DFT results

crystal	system	theory	remark	result
H_i in a-In-Zn-O (In:Zn = 1:3)	N = 153 atoms, sample 2, E_F − E_CBM = 0, with respect to ½H2	DD-PBE0	a learned potential made the glass; the activation energy is too high, to judge by measurements	E_form,min + E_mig (long-range), charge +1 0.39 eV
low-density non-crystalline InGaZnO4 (mass density 5.24 g/cm³)	O atom (neighbours Ga at 1.82 Å (which has 3 O), Ga at 1.87 Å (4 O), Zn at 1.93 Å (4 O); 2.93 Å from the defect) at an O vacancy (charge +1; the missing O was bonded to 2 In and 1 Ga; nearest metals In at 2.4 Å, In at 2.5 Å, Ga at 3.1 Å, Ga at 3.1 Å and In at 3.5 Å)	HSE06 on r2SCAN geometries	not checked against measurements; a learned potential made the glass; this form is never the stable one in HSE06	A_iso(¹⁷O) -39.7 MHz; ¹⁷O hyperfine tensor eigenvalue closest to zero -28.7 MHz; intermediate-magnitude principal component of the oxygen-17 hyperfine interaction -28.8 MHz; principal value of A(¹⁷O) with the largest magnitude -61.5 MHz